First-principles data

crystal; space group; functional; result
cesium calcium cadmium bromide Cs₂CaCdBr₆; P3̄m1; HSE06 hybrid DFT; "calculated minimum vertical gap between the valence and conduction bands 4.48 eV; calculated fundamental gap including spin–orbit effects 4.29 eV; calculated lowest direct energy gap with spin–orbit effects 4.36 eV"
Na₂Ru(NO)(NO₂)₄(OH)·2H₂O; C2/m; r2SCAN shifted to the HSE06 gap; "long-wavelength refractive index 1.82; optical permittivity ε_opt 3.31; index of refraction n for 589 nm light 1.89; optical anisotropy Δn in the long-wavelength limit 0.393; birefringence at a wavelength of 589 nm 0.454; Abbe coefficient 15"
Ti₅MoZn₄ intermetallic; P4/mmm; r2SCAN meta-GGA; E_f -0.22 eV/atom
Sr₄GaON₃; Pbca; r2SCAN meta-GGA; "magnitude of e²qQ/h at the O site 1.30 MHz; highest O NQR frequency 0.390 MHz"
CuZn₂AsO₆; C2/c; r2SCAN shifted to the HSE06 gap; "calculated absorption threshold measured from the band-gap energy 0.11 eV; direct absorption edge (α = 10 μm⁻¹) 2.54 eV; direct-transition absorption coefficient α(589 nm) 0.00 per μm; photovoltaic efficiency limit of a 0.5 μm film from direct optical transitions 11.6 %"
Hf₅FeZn₄ intermetallic; P4/mmm; r2SCAN meta-GGA; "partial DOS of Hf 5d states at EF per eV and Hf atom 0.52; partial DOS of Fe 3d states at EF per eV and Fe atom 0.39; partial DOS of Zn 3d states at EF per eV and Zn atom 0.009"
Rb2BeH4; Pnma; HSE06 hybrid DFT; "calculated minimum vertical gap between the valence and conduction bands 5.82 eV; calculated fundamental gap including spin–orbit effects 5.78 eV"
vanadium iridium silicide VIrSi; P6̄m2; r2SCAN meta-GGA; "Re(ε) at 633 nm 4.9; imaginary part of the dielectric constant at a wavelength of 633 nm 22"